First-principles data

A Cl atom (in ClH2Si; bonded to Si, and to La of the surface) of reacted SiH2Cl2 (split into ClH2Si (on La and O) and Cl (on La)) on pristine (0001) facet of hexagonal-phase La2O3 (adsorbate coverage of 0.83 per nm²) was studied in r2SCAN ΔSCF on r2SCAN+rVV10 geometries (remark: not checked against measurements; other products may be lower; a little less sure, as it converged slowly), where its Cl 2p3/2 core-level shift (CLS) from the line of Cl bound to Si in gas-phase SiH2Cl2 equals -2.10 eV and its final-state effect on the Cl 2p3/2 core-electron binding energy shift from Cl bonded to Si in gaseous SiH2Cl2 equals -1.29 eV. A Cl atom (bonded to Hf; Cl-Hf 2.32 Å) of intact adsorbed HfCl4 on clean (11-20) surface of the 4H polytype of SiC (adsorbate coverage of 0.93 per nm²) was studied in HSE06 ΔSCF on r2SCAN+rVV10 geometries (remark: not checked against measurements), where its Cl 2p3/2 core-level shift (CLS) from the line of Cl bound to Hf in gas-phase HfCl4 equals -1.35 eV. Within r2SCAN ΔSCF on r2SCAN+rVV10 geometries, a Cl atom (bonded to 3 W of the surface) of the adsorbed product of the step MoO2Cl2 → MoO2Cl* + Cl* on W(110), with half a layer of O in threefold hollows (2×1) (coverage 0.88 per nm²) (remark: not checked against measurements; the product may have lower forms) is found to have a BE(Cl 2p3/2) + Φ(adsorbate-free surface) − BE(Cl 2p3/2, Cl bonded to Mo in MoO2Cl2 gas) of -2.29 eV, a Cl 2p3/2 BE shift, initial-state part (adsorbate-free surface WF added, reference: Cl bonded to Mo in gas-phase MoO2Cl2) of 0.53 eV and a Cl 2p3/2 BE shift due to final-state effects, referenced to Cl bound to Mo in MoO2Cl2 vapor (WF of the adsorbate-free surface added to the BE) of -2.82 eV. A Cl atom (in Cl4Nb; bonded to Nb) of reacted NbCl5 (split into Cl4Nb (on Hf and O) and Cl (on Hf)) on HfO2(-111) (monoclinic, clean surface) (adsorbate coverage of 0.76 per nm²) was studied in r2SCAN ΔSCF on r2SCAN+rVV10 geometries (remark: not checked against measurements; other products may be lower), where its ΔBE Cl 2p3/2 vs. gaseous NbCl5 reference averaged over 5 Cl atoms bonded to Nb equals -1.74 eV, its initial-state Cl 2p3/2 core-level shift vs. Cl bonded to Nb in gas-phase NbCl5, averaged over 5 such atoms equals -0.64 eV and its CLS_FS of Cl 2p3/2 with respect to Cl bonded to Nb in gaseous NbCl5, a mean over 5 such atoms equals -1.10 eV. A Cl atom (in Cl2Mo; bonded to Mo; Cl-Mo 2.24 Å) of the adsorbed product of the step O-H* + (O)2MoCl3* → (O)3MoCl2* + HCl (earlier: MoCl5 binds at O-H and loses Cl as HCl, then the grafted group loses Cl as HCl to another O-H) on amorphous SiO2 with 4.1 OH per nm² (coverage 0.69 per nm²) was studied in HSE06 ΔSCF on r2SCAN+rVV10 geometries (remark: not checked against measurements; one small patch, and a learned potential made the glass; the surface is metastable, as it has a lower form; the product may have lower forms), where its Cl 2p3/2 core-level shift (CLS) from the line of Cl bound to H in gas-phase HCl equals -1.89 eV. Within HSE06 ΔSCF on r2SCAN+rVV10 geometries, a Cl atom (in CH3AlClO3; bonded to Al; accepting 2 H bonds from O) of the adsorbed product of the step O-AlMeCl* + O3 → O-AlCl(CH2-OOOH)* (earlier: AlMe2Cl monomer binds at O-H and loses Me as CH4) on hydroxylated α-Al2O3(0001) termination with 15.3 μ-OH/nm² (adsorbate coverage of 0.73 per nm²) (remark: not checked against measurements; the product may have lower forms) is found to have a Cl 2p3/2 core-electron binding-energy shift relative to molecular dimethylaluminium chloride in the gas phase, Cl bound to Al of -3.11 eV. A Cl atom (bonded to W, and to Rh of the surface) of intact adsorbed WOCl4 on adsorbate-free Rh(111) (adsorbate coverage of 1.01 per nm²) was studied in PBEsol ΔSCF on r2SCAN+rVV10 geometries (remark: not checked against measurements; partly dissociated, with a bond stretched by over 18%; at best metastable, as a reacted form is lower), where its BE(Cl 2p3/2) + Φ(adsorbate-free surface) − BE(Cl 2p3/2, Cl bonded to W in WOCl4 gas) equals -1.76 eV. Within r2SCAN ΔSCF on r2SCAN+rVV10 geometries, a Cl atom (bonded to W, and to Al of the surface; Cl-W 2.43 Å, Cl-surface Al 2.34 Å; one of 2 alike) of intact adsorbed WOCl4 on clean NiAl(110) (adsorbate coverage of 1.08 per nm²) (remark: not checked against measurements; partly dissociated, with a bond stretched by over 18%) is found to have a BE(Cl 2p3/2) + Φ(adsorbate-free surface) − BE(Cl 2p3/2, Cl bonded to W in WOCl4 gas) of -2.26 eV, a Cl 2p3/2 BE shift, initial-state part (adsorbate-free surface WF added, reference: Cl bonded to W in gas-phase WOCl4) of -0.02 eV and a Cl 2p3/2 BE shift due to final-state effects, referenced to Cl bound to W in WOCl4 vapor (WF of the adsorbate-free surface added to the BE) of -2.24 eV.